Task: estimate the r2SCAN+rVV10 result for BaGeSiS4 (space group P2_1/m).
Answer: average net Bader charge per Ba atom 1.53 e, average net Bader charge per Ge atom 0.86 e, average net Bader charge per Si atom 2.71 e and average net Bader charge per S atom -1.27 e

Task: estimate the r2SCAN+U result for Ac4NiAl3O12 (space group I4/mmm).
Answer: average net Bader charge per Ni atom 1.47 e, average net Bader charge per Al atom 2.59 e, average net Bader charge per Ac atom 2.28 e and average net Bader charge per O atom -1.53 e

Q: What does r2SCAN meta-GGA give for CuP3O9 (space group Cc)?
A: The formation energy is -1.9 eV/atom.

Task: estimate the r2SCAN+rVV10 result for CsReBrCl3 (space group Ama2).
Answer: per-atom electron population of the occupied Cs(5p) states 6.0, cesium 5p band centre (filled states only, valence band top at zero) -7.08 eV, per-atom electron population of the occupied Re(5d) states 5.3, rhenium 5d band centre (filled states only, valence band top at zero) -3.10 eV, per-atom electron population of the occupied Br(4p) states 5.2 and bromine 4p band centre (filled states only, valence band top at zero) -3.16 eV

Task: estimate the r2SCAN meta-GGA result for HoTl3 (space group Pm-3m) (remark: metallic, and in good metals electrons carry most of the heat).
Answer: Pugh's ductility index (B/G) 3.24, vl 2.52 km/s, transverse elastic wave velocity vt 1.18 km/s, average speed of sound 1.33 km/s, T_Debye 133 K and minimum phonon thermal conductivity 0.31 W m⁻¹ K⁻¹

Q: What does r2SCAN+rVV10 give for C14H32MgN10O16 (space group P-1)?
A: The electron DOS effective mass is 18 m0, the Nc at room temperature is 2e+21 cm⁻³, the ΔE to next CB is 0.15 eV, the hole DOS effective mass is 23 m0, the 300 K effective density of valence-band states NV is 2.8e+21 cm⁻³ and the ΔE(VB1–VB2) is 0.00 eV.

Task: estimate the r2SCAN+rVV10 result for C16H21BrO (space group P2_1).
Answer: energy above the hull (EAH) 150 meV/atom, E_coh 4.64 eV/atom and D_calc 1.47 g/cm^3

Task: estimate the r2SCAN+U+rVV10 result for MgV6O5F19 (space group P1).
Answer: average net Bader charge per Mg atom 1.79 e, average net Bader charge per V atom 2.43 e, average net Bader charge per O atom -0.82 e and average net Bader charge per F atom -0.65 e